First-principles data

Bi2NiO6 in #136, (110) facet / DFT (r2SCAN) / work function 6.52 eV
Fe4Co3Ni in #123, (211) facet / DFT (r2SCAN) / work function 4.25 eV
CoPd5Si2 in #2, (01-1) facet / DFT (r2SCAN) / work function 4.63 eV
CsFeSe2 in #15, (111) facet / DFT (r2SCAN) / work function 3.97 eV
Fe2MnSn in #63, (110) facet / DFT (r2SCAN) / work function 4.48 eV
Mg3Co2Ru in #164, (0001) facet / DFT-PBEsol / work function 3.41 eV
W2MnB4 in #71, (001) facet / DFT-PBEsol / work function 5.03 eV
ZrNiAsH in #187, (11-21) facet, NSP calculation / DFT (r2SCAN) / work function 4.27 eV
V2Mn3Ga in #164, (11-20) facet / DFT (r2SCAN) / work function 4.55 eV
HfNiSi in #62, (101) facet, NSP calculation / DFT (r2SCAN) / work function 3.79 eV
Nb6VGe in Pm-3, (312) surface / DFT (r2SCAN) / work function 3.74 eV
delta-TiH2 in Fm-3m, (331) surface / DFT (r2SCAN) / work function 3.62 eV
FeNi3 in #194, (10-10) facet / DFT (r2SCAN) / work function 4.58 eV
MgCu2-type ScNi2, (211) facet, NSP calculation / DFT (r2SCAN) / work function 3.92 eV
Mn2GaC in #194, (10-10) facet / DFT (r2SCAN) / work function 4.36 eV
Nb2Fe in #139, (211) facet / DFT-PBEsol / work function 3.94 eV
Sn2Ge in #12, (010) facet / DFT (r2SCAN) / work function 4.50 eV
CeY2Fe9 in R-3m, (10-11) surface / DFT (r2SCAN) / work function 2.91 eV
BiInSe2 in #166, (10-14) facet / r²SCAN+rVV10 / work function 4.01 eV
ThScPt2 in Fm-3m, (110) surface / DFT (r2SCAN) / work function 2.98 eV
alpha-molybdenum monoboride, (105) facet / DFT (r2SCAN) / work function 4.95 eV
Ru4O9 in #15, (100) facet / DFT (r2SCAN) / work function 6.53 eV
Mg2Ni2H in Cmce, (110) surface, no spin / DFT (r2SCAN) / work function 3.57 eV
TiVPd2Si2 in #11, (10-1) facet / DFT (r2SCAN) / work function 4.31 eV
HfCuSi in Pnma, (001) surface / DFT (r2SCAN) / work function 4.56 eV
HfTi2C2 in #166, (01-18) facet / DFT (r2SCAN) / work function 3.51 eV
V3CoNi2Si3 in #14, (011) facet / DFT (r2SCAN) / work function 4.28 eV
MgV2Pd2 in #139, (101) facet / DFT-PBEsol / work function 4.32 eV
W4Si3 in #220, (110) facet / DFT (r2SCAN) / work function 4.55 eV
α-MoSi2 in I4/mmm, (103) surface / DFT (r2SCAN) / work function 4.59 eV; vs expt.: MoSi2 (I4/mmm): work function = 4.73 eV
Th2Mn3Al in #166, (11-20) facet / DFT (r2SCAN) / work function 3.56 eV
RuOs2O6 in #58, (211) facet / DFT (r2SCAN) / work function 5.29 eV